Computed values

A-lanthanum sesquioxide, Mn dopant on a La site, charge 0, spin 2, about C1 symmetry, nucleus: La with 7 O at 2.36 to 2.75 Å, 4.03 Å from the atom with the most spin, mean of 2 alike; DD-PBE0 on HSE06 geometries (remark: hardly checked against measurements for such a metal; the isotropic part lacks core polarization); isotropic part of the ¹³⁹La hyperfine tensor: 2.61 MHz; anisotropic ¹³⁹La hyperfine coupling constant b (A∥ = a + 2b): 0.44 MHz